Simulation summary

With HSE06 with r2SCAN's spin-orbit shift, we obtain for a vertical ZrS2/SnSe heterostructure of monolayers (remark: unreliable, as it has next to no gap) a calculated Eg(SnSe) of 1.510 eV and a calculated Eg(ZrS2) of 1.981 eV.

With r2SCAN+rVV10, we obtain for trigonal HfS2(0001) grown on tetragonal AgAlS2(110) an interfacial work of separation of 0.20 J/m^2, a minimum atom–atom distance between film and substrate of 3.33 Å and an interfacial dipole of -0.01 eV.

Calculations on P-6m2 TaN(10-10) on Fm-3m Li3Sb(100) with r2SCAN+rVV10 yield a minimum atom–atom distance between film and substrate of 2.02 Å and an interfacial dipole of 2.90 eV.

Calculations on cubic ZrO2(111) grown on cubic CoSi2(111) with r2SCAN+rVV10 (remark: this method missed its lab check) yield an out-of-plane electronic dielectric constant of the film of 5.34.

Calculations on Al0.75Ga0.25As/AlAs on GaAs(001) with HSE06 + SOC yield a conduction band offset ΔEc (positive if lower in Al0.75Ga0.25As) of -0.142 eV, a valence band offset ΔEv (positive if lower in AlAs) of 0.153 eV, a calculated Eg(Al0.75Ga0.25As) of 1.961 eV and a calculated Eg(AlAs) of 1.971 eV.

With r2SCAN+rVV10, we obtain for hexagonal Nb3S4(10-10) grown on monoclinic TiS3(10-1) (remark: this method failed a lab check: work of separation) an interfacial work of separation of 1.51 J/m^2.

Calculations on hexagonal MoN(10-10) grown on cubic ZrOS(100) with r2SCAN+rVV10 (remark: this method failed a lab check: work of separation) yield an interfacial work of separation of 3.03 J/m^2.

With r2SCAN with HSE06 band edges, we obtain for Rh3Ru on amorphous ZrO2 (remark: a learned potential made the glass; doubtful) a hole Schottky barrier of 3.265 eV.

With r2SCAN+rVV10, we obtain for P-1 HfZrO4(001) [baddeleyite (001)] on R-3c CaCO3(10-14) an interfacial work of separation of 1.36 J/m^2, a minimum atom–atom distance between film and substrate of 2.13 Å and an interfacial dipole of 0.64 eV.

Calculations on ScSn2 on a c-BN(001) substrate with r²SCAN yield an interfacial energy σ of 3.12 J/m^2.

With r2SCAN+rVV10, we obtain for P4/nmm LaOBr(001) on Im-3m Mo(100) (remark: carriers leaked into the film; an idealized interface; this method failed its lab check) a frozen-ion inverse interfacial capacitance of -3.0 m²/F and an added EOT (electronic response only) of -1.0 Å.

Calculations on the a-Nb2O5/SiGe interface with dielectric-dependent PBE0 (remark: a learned potential made the glass; this method failed its lab check) yield a calculated band gap of the dielectric of 5.268 eV.

With r²SCAN, we obtain for Rh on a Ge(100) substrate an interfacial energy σ of -1.29 J/m^2.

With dielectric-dependent PBE0, we obtain for the a-La0.7Be0.3O1.35/SiGe interface (remark: a learned potential made the glass; this method failed its lab check) a calculated band gap of the dielectric of 5.675 eV.

Calculations on the a-Si0.6Al0.4O1.8/monolayer MoS2 interface with dielectric-dependent PBE0 (remark: a learned potential made the glass; this method failed its lab check) yield a calculated band gap of the dielectric of 8.709 eV.

With r2SCAN+rVV10, we obtain for cubic MgAl2O4(111) grown on rhombohedral MgB9N(0001) an interfacial work of separation of 3.13 J/m^2, a minimum atom–atom distance between film and substrate of 1.61 Å and an interfacial dipole of -3.60 eV.

Calculations on HfSi on ZnO(10-10) with r²SCAN yield an interfacial energy σ of -0.02 J/m^2.

With r2SCAN+rVV10, we obtain for hexagonal Re(10-10) grown on orthorhombic Ca2Si(001) (remark: this method failed a lab check: work of separation) an interfacial work of separation of 2.51 J/m^2.

With r2SCAN+rVV10, we obtain for Be(0001) on TiSi2(001) (C54 structure) an equilibrium interfacial distance d0 of 1.94 Å.

With r2SCAN with HSE06 band edges, we obtain for ScAl3 on a SiGe(100) substrate (remark: this method failed its lab check) an electron Schottky barrier of 0.50 eV and a hole Schottky barrier of 0.54 eV.

With r2SCAN with HSE06's opening, we obtain for an a-SiO2/mostly crystalline HfO2 interface with a 50/50 Ba/Li mixed-oxide layer (remark: a learned potential made the glass) a calculated Eg(slab) of 4.729 eV.

With r2SCAN+rVV10, we obtain for body-centered cubic Li(110) grown on orthorhombic CaNb2O4(010) a minimum atom–atom distance between film and substrate of 1.84 Å and an interfacial dipole of 1.13 eV.

Calculations on hexagonal Ti2GaC(0001) grown on cubic ZnS(110) with r2SCAN+rVV10 (remark: this method failed a lab check: work of separation) yield an interfacial work of separation of 3.00 J/m^2.

Calculations on a vertical HfSe2/W0.5Mo0.5Te2 heterostructure of monolayers with r2SCAN+rVV10 with HSE06 band edges (remark: this method failed a lab check: barrier for holes) yield a valence band offset ΔEv (positive if lower in HfSe2) of 0.877 eV.